crystal	space group	method	remark	result
Mg₄ZrSnSi₂N₈	P1, no. 1	PET-OMat-S (machine-learned potential)	-	lowest zone-centre optic mode frequency (negative when imaginary) 131.9 cm⁻¹
Pb₃VO₅	I4/mcm, no. 140	SevenNet-l3i5 (machine-learned potential)	doubtful: it relaxed to a cell whose proportions differ from the given one's by over 8%	lowest zone-centre optic mode frequency (negative when imaginary) -173.3 cm⁻¹
Pt2RuNiSi4	Pm	MACE-MPA-0 (machine-learned potential)	-	lowest zone-centre optic mode frequency (negative when imaginary) 71.50 cm⁻¹
Ba₂AlTaO₆	P4/mmm, no. 123	PBEsol	-	lowest zone-centre optic mode frequency (negative when imaginary) 106.2 cm⁻¹
La₂YScO₆	P3m1, no. 156	PBE	-	lowest zone-centre optic mode frequency (negative when imaginary) 52.34 cm⁻¹; average ε_∞ 4.874; static refractive index n(0) averaged over directions 2.208; birefringence n_∥ − n_⊥ relative to the optic axis -0.039
MgHf2Nb	Pmm2	SevenNet-0 (machine-learned potential)	-	lowest zone-centre optic mode frequency (negative when imaginary) 32.06 cm⁻¹
Pb₄ZnSe₅	I4/mmm, no. 139	PET-OMat-S (machine-learned potential)	-	lowest zone-centre optic mode frequency (negative when imaginary) -113.9 cm⁻¹
Si₃Ge	P4̄m2, no. 115	PBE	-	lowest zone-centre optic mode frequency (negative when imaginary) 122.7 cm⁻¹